Calculated properties

PBEsol+DMFT predicts that monoclinic BaV3O8 (barium vanadium oxide) [No. 11] has a largest persistent d-electron local moment in the paramagnet of 0.918 Bohr magnetons and a max. instantaneous d moment of 1.594 Bohr magnetons. PBEsol+DMFT predicts that orthorhombic CoCrP2 (cobalt chromium phosphide) [No. 26] has a largest persistent d-electron local moment in the paramagnet of 0.644 Bohr magnetons and a max. instantaneous d moment of 2.003 Bohr magnetons. PBEsol+DMFT predicts that Al4TiGeO10 [Amm2] has a largest persistent d-electron local moment in the paramagnet of 0.059 Bohr magnetons and a max. instantaneous d moment of 1.171 Bohr magnetons. PBEsol+DMFT gives the (0001) surface plane of rhombohedral intermetallic V3Ru2Fe2 [No. 166] (11.8 Å thick film) a largest persistent d-electron local moment in the paramagnet of 1.796 Bohr magnetons and a max. instantaneous d moment of 2.375 Bohr magnetons. PBEsol+DMFT gives a V_O^{0} center (3-fold site) in orthorhombic lithium manganese(II) phosphate [No. 63] (28-atom supercell) (remark: not the ground state) a largest persistent d-electron local moment in the paramagnet of 4.869 Bohr magnetons and a max. instantaneous d moment of 4.882 Bohr magnetons. PBEsol+DMFT predicts that Ta2CoSi2 [Immm] has a largest persistent d-electron local moment in the paramagnet of 0.150 Bohr magnetons, a max. instantaneous d moment of 1.353 Bohr magnetons and a mass enhancement m*/m of 1.174. PBEsol+DMFT predicts that a Hg_Na center in juangodoyite Na2CuC2O6 [No. 14] (1 of 8 replaced) has a largest persistent d-electron local moment in the paramagnet of 0.877 Bohr magnetons and a max. instantaneous d moment of 0.953 Bohr magnetons. PBEsol+DMFT gives a V_F^{0} center in trigonal CrAlF6 (chromium aluminum fluoride) [No. 163] (48-atom supercell) a largest persistent d-electron local moment in the paramagnet of 3.925 Bohr magnetons and a max. instantaneous d moment of 3.959 Bohr magnetons. PBEsol+DMFT predicts that the (010) surface of Fe4ZnGa [C2/m] (6.0 Å film) has a largest persistent d-electron local moment in the paramagnet of 2.368 Bohr magnetons and a max. instantaneous d moment of 2.644 Bohr magnetons. PBEsol+DMFT gives ScFe4Ga4Al4 [I4/mmm] a largest persistent d-electron local moment in the paramagnet of 0.926 Bohr magnetons and a max. instantaneous d moment of 1.883 Bohr magnetons. PBEsol+DMFT gives the (001) surface plane of tetragonal intermetallic CrNi4 [No. 87] (3.4 Å thick film) a largest persistent d-electron local moment in the paramagnet of 4.602 Bohr magnetons and a max. instantaneous d moment of 4.650 Bohr magnetons. PBEsol+DMFT gives orthorhombic Rh2Sb (rhodium antimonide) [No. 62] a largest persistent d-electron local moment in the paramagnet of 0.095 Bohr magnetons, a max. instantaneous d moment of 1.173 Bohr magnetons and a mass enhancement m*/m of 1.165.